Simulation summary

r²SCAN+D3(BJ)-ATM run on Ta10W (C2/m, #12), (001) slab, d_slab = 12.3 Å finished: WF = 3.93 eV
r2SCAN run on delafossite CuInO2 (R-3m), Ag substituting for In, 1 in 7 finished: calculated max. energy gap near EF = 0.629 eV, calculated E_LUMO − E_HOMO = 0.182 eV
HISS run on Tl2ReCl2Br4 (C2/m, #12), (110) slab, d_slab = 17.2 Å (remark: not the ground state) finished: maximum site-projected spin moment = 2.187 μB
r2SCAN run on Mn2CoAl2B2 (Cmmm, #65), (100) slab, d_slab = 7.1 Å finished: surface energy = 2.68 J/m²
r²SCAN+rVV10 run on Nb4CuSi (P4/mcc, #124), Ag substituting for Cu, 1 of 8 replaced finished: DOS near EF (about ±0.4 eV) = 0.819 states/eV per atom
HISS run on L21 YAg2In, (110) slab, d_slab = 7.3 Å finished: calculated Eg = 0.00 eV
PBEsol+DMFT run on Mn6Co5Ni (Immm, #71) finished: largest persistent d-electron local moment in the paramagnet = 3.321 μB, largest unscreened (instantaneous) d-shell local moment = 3.530 μB
PET-MAD-S 1.6+D3(BJ) (machine-learned potential) run on HfS3 (P21/m, #11), Ga substituting for S (site 2 of 3), 1 of 24 replaced finished: substitution energy E_sub = 1.10 eV
PBEsol+DMFT run on orthorhombic GdCrO3, (100) slab, d_slab = 11.0 Å (remark: not the ground state) finished: largest persistent d-electron local moment in the paramagnet = 2.877 μB, largest unscreened (instantaneous) d-shell local moment = 3.027 μB
r2SCAN run on ordered CdS0.625Se0.125Te0.25 (Pmm2, #25), neutral Se on the Te site, 32 atoms per supercell finished: mean outward NN displacement Δr around the defect = -0.129 angstrom, largest atomic shift in the host crystal = 0.132 angstrom
PBEsol run on UIr2Si2 (P4/nmm, #129), (100) slab, d_slab = 8.1 Å (remark: not the ground state) finished: nearest-neighbor distance averaged over all atoms = 2.482 angstrom, height difference between the highest and lowest nuclei in the film = 6.518 angstrom, smallest interatomic separation = 2.344 angstrom
r2SCAN run on Ti5CrRh4 (P4/mmm, #123), (110) slab, d_slab = 8.4 Å (remark: doubtful) finished: WF = 4.25 eV